First-principles data

## tetragonal ErZrCo2 in P4/mmm
PBEsol+U results
calculated E_g: 0.0 eV

## monoclinic NiOF3 in C2/m
HISS results
calculated E_g: 0.7 eV

## V4ZrS10 in P-3m1
LDA results
calculated E_g: 0.0 eV

## orthorhombic CSe in Pnma, pressurized to 0.5 GPa
GW (G₀W₀@HSE06) results
calculated E_g: 5.5 eV

## Pt3TaTeSe7 in Pm
HSE06+D3(BJ) results
calculated E_g: 0.0 eV

## rhombohedral Sc4RhCu2Ga in R-3m
vdW-DF3-opt2 results
calculated E_g: 0.0 eV

## monoclinic V3TeSe5 in Cm, with the lattice vectors of Ta3TeSe5
HSE06+D3(BJ) results
calculated E_g: 0.0 eV

## trigonal ZrTaSTe3 in P3m1, +3% isotropic strain within the (0001) plane
HSE06+D3(BJ) results
calculated E_g: 0.0 eV

## trigonal ordered Hf0.25Zr0.75S0.25Te1.75 in P3m1, -1.6% isotropic strain within the (0001) plane
HSE06+D3(BJ) results
calculated E_g: 0.0 eV

## IrSn2 in Fm-3m, +1.6% biaxial strain in the (001) plane
BLYP results
calculated E_g: 0.0 eV
observed: unstrained IrSn2 (Fm-3m): band gap = 0 eV (a metal, no gap)

## C7H10N2O2 in P-1, at 2 GPa
rVV10 results
calculated E_g: 4.1 eV

## thiourea (CH4N2S) phase VI in Pnma, at 1 GPa
HLE17 results
calculated E_g: 3.7 eV

## orthorhombic ordered CdS0.25Se0.5Te0.25 in Amm2, pressurized to 4 GPa
r²SCAN results
calculated E_g: 0.7 eV

## orthorhombic PbZn3SSe3 in Pmm2, uniaxial ε_[010] = +1.5%, ε_⊥ = 0
MN12-SX results
calculated E_g: 1.4 eV

## trigonal In4Al2NAs5 in P3m1, pressurized to 4.5 GPa
HSE06 results
calculated E_g: 0.0 eV

## tetragonal Sb2GeTe4 in I-4m2
LDA results
calculated E_g: 0.0 eV